Computed values

Crystal; Symmetry; Case; Method; Result
CCrHfN; No. 156; -; DFT-PBEsol; volume per atom 10 Å3/atom
GeSe2Sn; No. 166; +2.4% [11-20] uniaxial strain; DFT-PBEsol; lowest zone-centre optic mode frequency (negative when imaginary) -66.59 cm⁻¹